First-principles data

1. slab model of the monoclinic Hf0.5Zr0.5O2 (100) surface (P21/c, free-standing, 4 cation layers), clean surfaces, Hf and Zr occupying alternate lattice planes: r²SCAN+rVV10 (remark: not checked against measurements) effective CN in cation plane 1, numbered from the surface inward and averaged over both faces 5.2, effective CN in cation plane 2, numbered from the surface inward and averaged over both faces 6.7
2. free-standing (110) slab of cubic (Fm-3m) ZrO2 with 8 cation layers, unpassivated: r²SCAN+rVV10 (remark: not checked against measurements; the film left that phase as it relaxed, and what it became depends on the search) effective CN in cation plane 1, numbered from the surface inward and averaged over both faces 5.7, effective CN in cation plane 2, numbered from the surface inward and averaged over both faces 6.7, effective CN in cation plane 3, numbered from the surface inward and averaged over both faces 6.3, effective CN in cation plane 4, numbered from the surface inward and averaged over both faces 6.9